According to HSE06, CdAu2Sn (Fm-3m, no. 225) has a lowest zone-center optical phonon frequency (negative if imaginary) of 55.01 cm^-1. According to HSE06, FeMn4 (I4/m) (at 12 GPa) has a magnetization M of 0.0 μB/atom. According to r2SCAN, LuAgO (P4/nmm) has a volume per atom of 17 Å^3/atom. According to r2SCAN, AgHg2AlTe4 (I-42m, no. 121) has an electron effective mass of 0.05 m0. At the PBEsol level, Li2ZnGeTe2Se2 (P1, no. 1) shows a lowest zone-center optical phonon frequency (negative if imaginary) of 44.75 cm^-1, a mean electronic dielectric constant ε_∞ of 7.472 and a direction-averaged n(0) of 2.734. At the LDA level, rock-salt baria (Fm-3m, no. 225) shows a bulk modulus K of 86 GPa. In the lab, BaO (Fm-3m) shows a bulk modulus of 74.06 GPa (298 K, isothermal). According to GAM, Y2SiGe (Amm2, no. 38) has a volume per atom of 21 Å^3/atom. At the LDA level, hexagonal magnesium diboride shows a density of states within about 0.2 eV of the Fermi energy of 0.230 states/eV per atom and a Fermi-surface average of v_F of 8.422 10⁵ m/s. At the PBEsol level, NiAu8 (I4/mmm, no. 139) shows a volume per atom of 16 Å^3/atom. At the optB86b-vdW level, Zr2CoSi2 (C2/m, no. 12) (under uniaxial strain of -0.8% in the [010] direction) shows a density of states within about 0.2 eV of the Fermi energy of 0.719 states/eV per atom. At the HSE12s level, Ga4P3As (R-3m, no. 166) (using the In4P3As cell parameters) shows a density of states within about 0.2 eV of the Fermi energy of 0.428 states/eV per atom. According to HSE06, Ti3SiC (Pm-3m, no. 221) (using the Ti3GaC cell parameters) (remark: without LO-TO splitting) has a top zone-centre optical mode of 690 cm^-1. At the PBE0 level, Mg4STe3 (Cm, no. 8) (biaxially strained by +2% in the (001) plane, cell otherwise fixed) shows a theoretical VBM–CBM gap of 3.2 eV. According to PBEsol, Ni2Fe3 (Immm, no. 71) has a volume per atom of 11 Å^3/atom. At the r2SCAN+rVV10 level, SnGe3SeTe3 (Pm, no. 6) (-1.5% equibiaxial strain in (001)) shows a volume per atom of 28 Å^3/atom. At the LDA level, Ba3SrO4 (Pm-3m, no. 221) shows a volume per atom of 19 Å^3/atom. At the LDA level, MgLaZn (P-62m, no. 189) shows a volume per atom of 23 Å^3/atom. At the r2SCAN level, BeCdGe2As4 (I-4, no. 82) (under uniaxial strain of -2% in the [001] direction) shows an E(ε) − E(0) of 2.105 meV per atom and a σ (uniaxial, tension positive) of -1.482 GPa. According to MACE-MPA-0 (machine-learned potential), HfTiAg2 (P4mm, no. 99) (remark: without LO-TO splitting) has a top zone-centre optical mode of 233 cm^-1. At the PBEsol level, Mg2In2O5 (R3m, no. 160) shows an elastic stiffness constant C33 of 199.0 GPa, an elastic stiffness constant C44 of 47.08 GPa, a Poisson's ratio (Hill) of 0.350, an isotropic aggregate V_P of 6.199 km/s, a transverse wave speed c_T in a polycrystalline solid of 2.979 km/s and a Debye temperature from elastic constants of 424.6 K. At the PBEsol level, Y2RuAgC (P4/mmm, no. 123) shows an E_form of -0.4 eV atom⁻¹. According to rVV10, ZrGe2S2Se4 (C2) has an average nearest-neighbor distance at the 6-coordinate Ge site of 2.607 Å. According to vdW-DF-cx, Li2CrOBr5 (Cm, no. 8) has a theoretical VBM–CBM gap of 0.9 eV. According to PBEsol, InPO4 (indium orthophosphate) (I-4, no. 82) has an ε(0) of 5. At the HSE03 level, Cd3HgSe4 (Pm-3m, no. 221) shows a theoretical VBM–CBM gap of 0.0 eV. According to r2SCAN, Mo2RuCu (P4mm) has an a of 3.181 Å, a lattice parameter c of 5.612 Å, a ρ_calc of 10.43 g/cm3 and a ⟨d_NN⟩ of 2.626 Å. According to MEAM (force field), L12 PtNi3 (Pm-3m, no. 221) (biaxially strained by +2% in the (110) plane, cell otherwise fixed) (remark: without LO-TO splitting) has a top zone-centre optical mode of 256 cm^-1. According to r2SCAN, TiMoZn4 (F-43m, no. 216) has a density of states within about 0.2 eV of the Fermi energy of 0.451 states/eV per atom, a free-carrier plasma energy averaged over all directions of 2.584 eV and a ρ × λ (directional average) of 22.52 10⁻¹⁶ Ω m². At the r2SCAN level, LiHfPtIn (F-43m, no. 216) shows a mean phonon thermal conductivity κ_ph at a temperature of 300 K of 10.33 W/m·K and a κ_l,avg (300 K, no isotope scattering) of 10.50 W/m·K. According to HSE06, Zn6Se5S (P31m, no. 157) (remark: doubtful: it includes the strain energy of another functional's geometry) has a mixing enthalpy with respect to P63mc ZnS and P63mc ZnSe of 3.217 meV per atom. According to r2SCAN, InAl3P2Sb2 (Cmm2, no. 35) has a lowest zone-center optical phonon frequency (negative if imaginary) of 68.51 cm^-1, a mean phonon thermal conductivity κ_ph at a temperature of 300 K of 20.90 W/m·K and a κ_l,avg (300 K, no isotope scattering) of 21.14 W/m·K. At the r2SCAN level, ScHfTaO6 (P4_2nm, no. 102) (under uniaxial strain of +1.5% in the [100] direction) shows an E(ε) − E(0) of 1.215 meV per atom and a σ (uniaxial, tension positive) of 2.180 GPa.